DFT results

Compound  System  Functional  Remark  Vertical (-1 → 0) level relative to the valence band maximum of 4H-SiC [eV]  Relaxation energy after the vertical transition from charge -1 to 0 [eV]  Mass-weighted displacement ΔQ between charge states 0 and -1 [amu^½ Å]
C interstitial near the nitrided SiO2–4H-SiC(11-20) interface  amorphous SiO2 side of interface 2, depth 5.3 Å, bound to 1 O and 1 Si in the +2 charge state, 1 O and 2 Si in the -1 state  hybrid DFT (HSE06)  one site in one model; one charge is only metastable; includes a wider rearrangement of the stack; this method missed its lab check; includes rebonding  1.04  2.39  9.0